Computed values

Within r²SCAN+rVV10, tetragonal MgBeSe2 in #122 is found to have a bulk modulus B_0 of 64 GPa.

rhombohedral Y2Rh3Cu in #166 was studied in GGA-PBEsol, where its bulk modulus B_0 equals 155 GPa.

orthorhombic LiAg2SbS4 in #31 was studied in r²SCAN, where its bulk modulus B_0 equals 40 GPa.

ThH2S in Pmmn was studied in r²SCAN, where its bulk modulus B_0 equals 77 GPa.

Within r²SCAN+U, monoclinic Ti4SnV2O15 in #15 is found to have a bulk modulus B_0 of 172 GPa.

Within r²SCAN+rVV10, trigonal Y3P2Te in #164 is found to have a bulk modulus B_0 of 83 GPa.

hexagonal MoB2S4 in #187 was studied in r²SCAN+rVV10, where its bulk modulus B_0 equals 60 GPa.

rhombohedral Ca2Mg2Cu6Zn9 in #166 was studied in r²SCAN, where its bulk modulus B_0 equals 84 GPa.

Within r²SCAN, ordoñezite (zinc antimonate) is found to have a bulk modulus B_0 of 196 GPa.

monoclinic Lu2Cu4O5 in #11 was studied in r²SCAN, where its bulk modulus B_0 equals 125 GPa.

Within r²SCAN+rVV10, hexagonal TlSr6Ag3Te14 in #193 is found to have a bulk modulus B_0 of 41 GPa.

trigonal LuScTe2 in #164 was studied in r²SCAN, where its bulk modulus B_0 equals 66 GPa.

Ti4Re4H in P4/mmm was studied in r²SCAN, where its bulk modulus B_0 equals 240 GPa.

Cs2NaP3O9 in P213 was studied in r²SCAN, where its bulk modulus B_0 equals 20 GPa.

Within r²SCAN, Os2TaAl in Fm-3m is found to have a bulk modulus B_0 of 291 GPa.

Within GGA-PBEsol, Cu37Ga9Si6 in R3m is found to have a bulk modulus B_0 of 153 GPa.

GaMoO4 in I41md was studied in r²SCAN+U, where its bulk modulus B_0 equals 221 GPa.

D8m pentavanadium trisilicide was studied in r²SCAN, where its bulk modulus B_0 equals 208 GPa.

orthorhombic Ca2HgAsP in #36 was studied in r²SCAN+rVV10, where its bulk modulus B_0 equals 53 GPa.

orthorhombic HfVO3 in #62 was studied in r²SCAN+U, where its bulk modulus B_0 equals 147 GPa.

Within r²SCAN+rVV10, hexagonal CaZnSnP2 in #186 is found to have a bulk modulus B_0 of 62 GPa.

Within r²SCAN, tetragonal CsZn2P2 in #139 is found to have a bulk modulus B_0 of 37 GPa.

Within r²SCAN, monoclinic CoBO3 in #15 is found to have a bulk modulus B_0 of 288 GPa.

Within r²SCAN+U, ZnNi2O4 in I41/amd is found to have a bulk modulus B_0 of 182 GPa.